CuAlAsCl in #160, biaxially strained by +2.4% in the (0001) plane by PET-OMat-S (machine-learned potential) → strain-induced change in total energy 8.593 meV/atom, half-trace of the in-plane stress tensor (compression negative) 2.447 GPa
SnGe in #24, (001) biaxial strain, ε_∥ = -2.4%, ε_⊥ = 0 by GFN1-xTB (tight binding) → strain-induced change in total energy 15.06 meV/atom, half-trace of the in-plane stress tensor (compression negative) -3.658 GPa
Ga3Al2PAs4 in #160, -1% uniaxial deformation along [0001] by GFN1-xTB (tight binding) → strain-induced change in total energy 0.708 meV/atom, uniaxial stress σ (positive in tension) -0.993 GPa
HfTiS2Se2, sheet, +6% in-plane biaxial strain by PET-OMat-S (machine-learned potential) → strain-induced change in total energy 62.20 meV/atom, mean in-plane stress (σ_xx + σ_yy)/2 (negative in compression) 3.894 N/m